Formula & Symmetry & Method & Theoretical bandgap [eV] \\
\hline
ReV₈Bi₇O₃₂ & P1 & HSE06 & 1.7 \\